Simulation summary

We ran the study of a defect (r2SCAN, against HSE06's band edges, with one trapped carrier's self-interaction removed) on the point defect Na_i in HfZrO4 (P-4m2) and found that its E_form (mid-gap Fermi level, growth conditions favoring the defect) is 1.40 eV and its formation energy of the interstitial with the Fermi level at midgap, referenced to the pure element is 1.27 eV.
We ran the study of a defect (r2SCAN, against HSE06's band edges) on the point defect Fe_i in BaCaSi (Pnma) and found that its E_form (mid-gap Fermi level, growth conditions favoring the defect) is 1.60 eV and its formation energy of the interstitial with the Fermi level at midgap, referenced to the pure element is 1.60 eV.
We ran the study of a defect (r2SCAN+rVV10, against HSE06's band edges, with one trapped carrier's self-interaction removed) on the point defect Cd_As in monoclinic As2Se3 and found that its E_form (mid-gap Fermi level, growth conditions favoring the defect) is 0.98 eV.
We ran the study of a defect (r2SCAN, against HSE06's band edges) on the point defect Ag_i in FeGeSi30 (P1) and found that its E_form (mid-gap Fermi level, growth conditions favoring the defect) is 1.82 eV and its formation energy of the interstitial with the Fermi level at midgap, referenced to the pure element is 1.82 eV.
When interstitial Cu in HgCdSe2 (P-4m2) is calculated with the study of a defect (r2SCAN+rVV10, against HSE06's band edges), the E_form (mid-gap Fermi level, growth conditions favoring the defect) is 0.28 eV and the formation energy of the interstitial with the Fermi level at midgap, referenced to the pure element is 0.28 eV.
We ran the study of a defect (r2SCAN, against HSE06's band edges, with one trapped carrier's self-interaction removed) on the point defect Mg_i in GaAl7O12 (R-3) and found that its E_form (mid-gap Fermi level, growth conditions favoring the defect) is 4.20 eV and its formation energy of the interstitial with the Fermi level at midgap, referenced to the pure element is 1.17 eV.
We ran the study of a defect (r2SCAN, against HSE06's band edges, with one trapped carrier's self-interaction removed) on the point defect Na_i in In2Si2O7 (C2/m) and found that its E_form (mid-gap Fermi level, growth conditions favoring the defect) is 0.55 eV and its formation energy of the interstitial with the Fermi level at midgap, referenced to the pure element is -1.31 eV.
When the point defect Co_Sn in Ti7Sn3O20 (Cmmm) is calculated with the study of a defect (r2SCAN, against HSE06's band edges), the E_form (mid-gap Fermi level, growth conditions favoring the defect) is 0.77 eV.
We ran the study of a defect (r2SCAN, against HSE06's band edges) on the point defect Co_i in AgZn3InS5 (P1) and found that its E_form (mid-gap Fermi level, growth conditions favoring the defect) is 2.03 eV and its formation energy of the interstitial with the Fermi level at midgap, referenced to the pure element is 1.68 eV.
When C on Se's site in CdBe2Se3 (Fdd2) is calculated with the study of a defect (r2SCAN, against HSE06's band edges), the E_form (mid-gap Fermi level, growth conditions favoring the defect) is 3.08 eV and the formation energy of the defect on its preferred site (Fermi level at midgap, most favourable chemical potentials) is 3.08 eV.
We ran the study of a defect (r2SCAN, against HSE06's band edges) on interstitial Mg in GaAlSbAs (R3m) and found that its E_form (mid-gap Fermi level, growth conditions favoring the defect) is 0.88 eV and its formation energy of the interstitial with the Fermi level at midgap, referenced to the pure element is 0.34 eV.
When the point defect Co_i in Sc2Se2S (C2/m) is calculated with the study of a defect (r2SCAN, against HSE06's band edges), the E_form (mid-gap Fermi level, growth conditions favoring the defect) is 0.27 eV and the formation energy of the interstitial with the Fermi level at midgap, referenced to the pure element is 0.27 eV.
When the point defect H_i in Rb2LiAsO4 (Cmc2_1) is calculated with the study of a defect (r2SCAN, against HSE06's band edges), the E_form (mid-gap Fermi level, growth conditions favoring the defect) is 1.16 eV.
We ran the study of a defect (r2SCAN, against HSE06's band edges) on the point defect Cu_i in cotunnite-type CaF2 and found that its E_form (mid-gap Fermi level, growth conditions favoring the defect) is 3.98 eV and its E_f(Cu_i) at EF = E_VBM + Eg/2 with μ_Cu at its elemental value is 3.98 eV.
We ran the study of a defect (r2SCAN, against HSE06's band edges) on the point defect Cl_i in Cu2Al2Se3S (C2) and found that its E_form (mid-gap Fermi level, growth conditions favoring the defect) is 2.83 eV and its formation energy of the interstitial with the Fermi level at midgap, referenced to the pure element is 1.32 eV.
When interstitial Zn in Cd8Te7Se (F-43m) is calculated with the study of a defect (r2SCAN+rVV10, against HSE06's band edges), the E_form (mid-gap Fermi level, growth conditions favoring the defect) is 1.10 eV and the formation energy of the interstitial with the Fermi level at midgap, referenced to the pure element is 0.90 eV.